Computed values

molybdenum on the Sc sublattice at the Σ5 (310)[001] symmetric tilt grain boundary in L1₂-ordered Al3Sc, areal solute density 1.89 atoms/nm²; r2SCAN; shortest Mo-Al contact: 2.70 Å; expansion normal to the boundary relative to the clean boundary: -0.11 Å
the aqueous reaction SiH2(NH2)2 + H2O → SiH(OH)(NH2)2 + H2, undissociated molecules at 1 mol/L in pure water, no explicit solvent; ωB97M-V/SMD//B3LYP-D4 (remark: checked against only a few measurements); G(products) − G(reactants) at 25 °C: -88.8 kJ/mol; electronic reaction energy: -77.5 kJ/mol
monoclinic HfO2 (P2_1/c), Sr incorporated on the Hf sublattice paired with W incorporated on the Hf sublattice, charge-state-specific ground-state geometry; DD-r²SCAN (remark: not checked against measurements); E(1-/2-) - E_VBM: 4.37 eV; d(ET − EV)/dp, -1/-2 level: 34 meV/GPa; pressure coefficient of the depth of the (-1/-2) charge transition level below the conduction band edge: -26 meV/GPa
SiO2/4H-SiC (polar faces), O atom (bonded to 2 Si at 1.60 to 1.70 Å with an angle of 155°; 3.1 Å from the defect's centre; 1.0 Å into the amorphous SiO2 from the interface at the Si face (0001) of 4H-SiC) at an O vacancy with added F (charge -1; 0.8 Å into the amorphous SiO2 from the interface at the Si face (0001) of 4H-SiC) in a stack; PBEsol ΔSCF on HSE06 geometries (remark: atoms' shifts narrowly missed their lab check; one small model of the interface; the passivant doesn't stay bonded at the defect); O 1s XPS peak shift toward higher binding energy from the average position inside the amorphous SiO2 before the defect is introduced: -1.65 eV; O 1s binding energy shift due to initial-state effects, relative to the line averaged over the interior of the amorphous SiO2 before the defect is introduced: -0.96 eV; total minus initial-state O 1s BE shift, both measured from the mean line inside the amorphous SiO2 with the defect absent: -0.69 eV
α-quartz SiO2(0001) after exchange of 2.8 O/nm² for Cl at a Cl:O ratio of 2:1, starting from the bare siloxane termination, 1.44 nm^2 surface supercell; r²SCAN+rVV10 (remark: a rebuilt layer, which a real surface needn't reach); highest occupied state of the slab's upper half relative to the vacuum level: -8.44 eV; vacuum-referenced CBM projected on the upper half of the slab: -2.29 eV
outward diffusion of N at the W(100) surface, 1.2 N atoms/nm², from its most stable site 2.15 to 4.3 Å deep to that up to 2.15 Å deep; r²SCAN+rVV10 on rescaled rev-vdW-DF2 geometries (remark: the same calculation in rev-vdW-DF2 missed its lab check); overall barrier height excluding zero-point energy: 0.93 eV
breakdown of HCOOH* into HCO* and OH* on an Mo(110) surface carrying a preadsorbed O layer of 6.2 atoms per nm², cell cross-section 1.12 nm^2; rev-vdW-DF2 (remark: the layer rearranges into a higher form than its reference, and a lower one may exist); length of the breaking C-O bond in the transition state: 1.90 Å; abs(ν_imag) at the TS, rigid slab: 390 cm^-1; q_Bader(ads) at the TS: -1.13 e; ZPE difference between transition state and initial state: -0.07 eV
CH2CHCHCH(ads) on Ni2Al3(10-11) with Al termination; rev-vdW-DF2; net Bader charge of the adsorbate: -2.24 e; ΔΦ upon adsorption (1 adsorbate per 1.21 nm²): 0.00 eV; harmonic ν_max of the adsorbate: 2987 cm^-1
V_O with added N near the a-HfO2/a-In3GaZn2O8 interface, 0.1 Å into the a-HfO2 from interface 1; HISS (remark: one site in one model; a lower state of another sort isn't counted; a lower structure may be missing; includes a wider rearrangement of the stack; not checked against measurements); nitrogen binding energy (positive when bound, relative to the free atom) for EF at the top of the valence band of amorphous In3GaZn2O8: 7.46 eV
formation of adsorbed Cp and H from adsorbed cyclopentadiene on the NiAl(100) slab terminated by aluminum; harmonic transition-state theory on RPBE//rev-vdW-DF2; log10 kf(200 °C) in s⁻¹: 3.6; log10 kf(300 °C) in s⁻¹: 5.5; log10 kf(400 °C) in s⁻¹: 6.8; log10 of the backward rate constant in site⁻¹ s⁻¹ at 300 °C and unit coverages: 3.1; log₁₀ of the surface reaction probability per collision from the gas phase at 300 °C: -0.1
surface-fluorinated bixbyite In2O3(111) (F coverage: 3.4 atoms/nm²), ligand transfer F* + Hacac → acac* + HF, which hands acac to a top In atom (originally bonded to 3 O and 3 F), 1.78 nm^2 surface supercell; HSE06-D3(BJ)//r²SCAN+rVV10 (remark: r2SCAN+rVV10 missed its lab check on barriers; a barrierless path may exist; a higher saddle may lie on the way; a more strongly bound state lies off this path; no saddle was found; the barrier may be largely the molecule's release from another site; the ligand ends on another atom; the reagent may bind far more strongly at the surface's O); max_(i<j) (Ej − Ei) along the reaction path, including desorption: 0.53 eV
splitting of Si(CH2SiH3)(OH)2-NHSiH3 (model cluster for SiCN) at its Si–N bond by the OH⁻ anion together with the N(CH3)4⁺ cation in aqueous medium, 3 more waters included explicitly, 1 mol dm⁻³ etchant with its components already associated, proceeds associatively; LC-ωPBE-D3(BJ)/SMD//B3LYP-D4 (remark: this method missed its lab check; ωB97M-V's Si-N barriers are far below those from measured etch rates); ΔG‡(25 °C, largest rise from reactants or any earlier minimum): 67.2 kJ/mol; log10 k (Eyring, per bond, k in s⁻¹, 25 °C, 1 M preassociated etchant): 1.0
Si-doped InSb (F-43m, 9.0×10²⁰ cm⁻³, 6.25% of In sites substituted), non-SOC calculation, ordered array of charge-neutral dopants, undoped r2SCAN+rVV10 cell parameters; TASK on r²SCAN geometries (remark: not checked against measurements; the Fermi level is uncertain; the sampled k-points may miss some valleys); Fermi level relative to the conduction band minimum: 1.132 eV
monolayer of WSe2, one impact of a neutral 5 eV H atom, incident along the normal, aimed at a point 0.1 Å from the highest W atom, on a line that passes 1.84 Å from Se at the top and 1.87 Å from Se at the top, slab at 0 K, depths below the host's highest atom, negative above it; r²SCAN molecular dynamics (remark: one trajectory, not a mean); distance from the projectile to the nearest atom at 0.3 fs: 3.15 Å; distance from the projectile to the nearest atom at 2.3 fs: 2.67 Å; distance from the projectile to the nearest atom at 4.3 fs: 2.25 Å; distance from the projectile to the nearest atom at 6.4 fs: 1.96 Å; distance from the projectile to the nearest atom at 8.6 fs: 1.71 Å; distance from the projectile to the nearest atom at 11.4 fs: 1.15 Å
Ti(CH3)2 on the Si/Ti-terminated C54 TiSi2(131) surface (a < b < c setting); rev-vdW-DF2; nearest surface Si distance from adsorbate Ti: 2.48 Å; shortest Ti(adsorbate)–Ti(surface) bond length: 2.85 Å; nearest surface Ti distance from adsorbate C: 2.30 Å; maximum Ti–C bond distance in the adsorbate: 2.20 Å; maximum C–H bond distance in the adsorbate: 1.12 Å
polar orthorhombic Hf0.5Zr0.5O2 (space group 29) with cation-site Mg at 6.25% and compensating O vacancies on 3.12% of the O sublattice, biaxially strained (+2%) (001) film, single Hf15Zr15Mg2O62 SQS, coherent polarization reversal, O-crossing path through Pbcm (cation planes traversed); r²SCAN+rVV10 (remark: not checked against measurements); activation barrier for ferroelectric switching: 158.4 meV per formula unit; ΔE between final and initial polarization states, E_final − E_initial, with dopants kept on their original sites: 19.4 meV per formula unit; Ps along c (ΔP/2): 70.4 μC cm⁻²
Ru (P63/mmc), randomly placed Ti atoms on Ru sites, 6.2 per 100 lattice sites; PBEsol; DOS at EF: 0.83 states/(eV atom)
clean AlAs(110), reaction Te(C2H5)2(g) → TeC2H5* + C2H5* (dissociative adsorption; TeC2H5 goes to the As atom and C2H5 to the Al atom) at two bonded surface atoms (bare Al and bare As), 1.36 nm² cell; transition-state theory on HSE06-D3(BJ)//r²SCAN+rVV10 (remark: r2SCAN+rVV10 missed its lab check on barriers); lg(k/s⁻¹) for passage over the barrier from the adsorbed state at 400 °C: 0.0; lg(k/s⁻¹) for passage over the barrier from the adsorbed state at 550 °C: 2.5; lg(k/s⁻¹) for passage over the barrier from the adsorbed state at 700 °C: 4.2
zinc blende SiGe (F-43m), Co in an interstitial position, an ordered alloy, charge +1, spin 1, about Td symmetry, nucleus: Ge with 4 Si at 2.40 Å, 4.86 Å from the atom with the most spin, mean of 4 alike; HSE06 (remark: the isotropic part lacks core polarization); ⁷³Ge A-tensor principal component with the smallest absolute value: 1.20 MHz; principal HFCC A(⁷³Ge), intermediate in magnitude: 1.20 MHz; largest-magnitude principal value of the ⁷³Ge hyperfine tensor: 1.36 MHz
pristine Ni(111), ordered monolayer of the phosphonic acid C11H25O3P (R-PO(OH)2 → RPO3H* + ½ H2, R = undecyl), coverage 4.81 molecules nm⁻², 1 per surface cell; BEEF-vdW on rev-vdW-DF2 geometries (remark: this kind of calculation missed its lab check; such changes were mostly too negative); work function shift ΔΦ on coating: -1.13 eV
interstitial H in amorphous In-Sn-Zn-O with an In:Sn:Zn atomic ratio of 4:1:1, mean across sites; DD-PBE0 (remark: a learned potential made the glass; not checked against measurements; some of its traps are shallow in r2SCAN, and may ionise in a larger cell); relative energy of OH beside two trapped electrons with respect to the hydride (q = -1): -0.54 eV
TS of H3O⁺-assisted aqueous acid hydrolysis of the In–O bond in the InCl2(H2O)–OIn(OH)2(H2O) cluster model of In2O3, 3 further explicit waters, etchant at 1 mol/L, hydrolysis; at this point: In-O breaks; ωB97M-V/SMD//B3LYP-D4; bond order (Wiberg) of the In–O linkage to the departing fragment: 0.07; net atomic charge of the indium centre from intrinsic atomic orbitals: 1.36 e; partial charge on the leaving oxygen from intrinsic atomic orbital analysis: -0.90 e
amorphous In-Ga-Zn oxide (In:Ga:Zn = 1:3:2), O atom (neighbours Ga at 1.81 Å (which has 4 O), Zn at 1.89 Å (4 O), In at 2.17 Å (5 O)), defect-free, quenched sample 7, 1 eV broadening, energy scale calibrated to ZnO's measured peak; r²SCAN with half a core hole (remark: such values missed their lab check; a learned potential made the glass); O K-edge absorption onset at a cross section of 0.25 Mb: 531.85 eV; centre of gravity of the oxygen K-edge X-ray absorption spectrum over 528–548 eV: 538.83 eV; X-ray energy at which the O K-edge absorption has its only peak: 537.4 eV
F-43m phase of BAs with Ge-for-As substitution at 6.25% of the As positions (doping level 2.3×10²¹ cm⁻³), periodic charge-neutral doping, pristine r2SCAN lattice constants; r2SCAN (remark: the same calculation in HSE06 missed its lab check); rigid-band optical mass change on switching on spin-orbit coupling (undoped host at the same hole concentration): 6 %